Computed values

a mean-field microkinetic model on rev-vdW-DF2 (worse than guessing on published processes) predicts that thermal ALD of Ru on Ru(0001) from Ru(CH2CHCHCH2)(PhEt), then HCOOH (doses: 10 Pa for 2 s then 100 Pa for 10 s, with 5 s purges, PhEt: ethylbenzene) (remark: this model missed its lab check; the precursor already loosens a ligand as it lands; the model has no sink for the precursor's carbon, so any that stays limits growth; no growth of Ru, with solid C favoured; that may be false, as this functional puts deposition too far uphill; may be a numerical spike) has a net areal density of Ru atoms added per cycle at 300 °C of 0.00 atoms/nm². r2SCAN+rVV10 gives a slab model of the tetragonal ZrO2 (001) surface (P42/nmc, free-standing, 4 cation layers) (indexed on a 3.6 × 3.6 × 5.2 Å cell, bare) (remark: not checked against measurements) a distance between cation planes 1 and 2, counting inward from the surface (average of top and bottom faces) of 2.651 Å and a distance between cation planes 2 and 3, counting inward from the surface (average of top and bottom faces) of 2.640 Å. r2SCAN+rVV10 gives a surface O atom (bonded to 3 Hf; 1.7 Å below the surface's top heavy atom; one of 3 alike) of hydroxylated m-HfO2(-111) slab with 2.3 singly coordinated and 2.3 bridge-bonded OH groups per nm² of surface a distance from O to its nearest bonded Hf neighbour of 2.07 Å and a longest O–Hf bond of 2.15 Å. DD-r2SCAN predicts that antisite arsenic on the aluminum sublattice (As_Al) in AlAs (in its lowest form at each charge) (remark: not checked against measurements) has a charge-state +2 relaxation volume, Fermi level pinned to the valence band edge of 2.2 Å3, a relaxation volume ΔV_rel of the +2 charge state, Fermi energy at the conduction band edge of -3.6 Å3, a dE_f/dε_∥ ((001) biaxial strain, tension positive, charge state +2, EF = E_VBM) of -11 meV/% and a first derivative of the defect formation energy with respect to tensile strain, [110] uniaxial stress, q = +2, Fermi level pinned at the top of the valence band of -6 meV/%. r2SCAN meta-GGA gives an In atom (bonded to 5 O; 3.79 Å from the defect) at an O vacancy (charge 0; the missing O was bonded to 2 Ga and 1 Zn; nearest metals Zn at 1.5 Å, Ga at 1.5 Å, Ga at 2.6 Å, In at 3.3 Å and In at 3.8 Å) in amorphous InGaZnO4 of low density (5.24 g/cm³) (remark: not checked against measurements; a learned potential made the glass; includes a lasting rearrangement of the glass; with the core hole its sign may differ) an initial-state In 1s core-level binding energy shift relative to the In average in the defect-free film of 0.12 eV and an In 1s binding energy shift in the initial-state approximation, relative to the same atom without the defect of -0.21 eV. RPBE on rescaled rev-vdW-DF2 geometries gives one Al atom filling a single Mo vacancy 0.6 Å beneath the Si-terminated (110) facet of Mo3Si (remark: the same calculation in rev-vdW-DF2 missed its lab check on pure metals) a substitutional energy of Al at the Mo site (μ_Al and μ_Mo from the pure solids) of 0.27 eV and an energy of segregation from the corresponding site 4.1 Å deep to this site (negative if favorable) of -0.44 eV. r2SCAN with HSE06 band edges gives a molybdenum dopant on a titanium site (Mo_Ti) in ordered PbZr0.5Ti0.5O3 [R3m] (remark: less sure for a partly filled d or f shell; a charge may not be stable; the host's gap is unsure) a (+/0) thermodynamic transition level above the valence band edge of 2.62 eV, a donor ionization energy (+/0) of 1.25 eV, an acceptor ionization energy (0/-) of 2.81 eV and a (0/-) thermodynamic transition level below the conduction band edge of 1.07 eV. harmonic transition-state theory on optB88-vdW//rev-vdW-DF2 predicts that the reaction CHCHCHCHC* → CCHCHCHC* + H* on Ir(111) (remark: the same calculation in rev-vdW-DF2 missed its lab check on barriers) has a log10 k_fwd (s⁻¹) at 200 °C of 8.8, a log10 k_fwd (s⁻¹) at 300 °C of 9.7, a log10 k_fwd (s⁻¹) at 400 °C of 10.3 and a lg(k_rev/s⁻¹) at 300 °C, site-normalised, unit coverages of 5.7.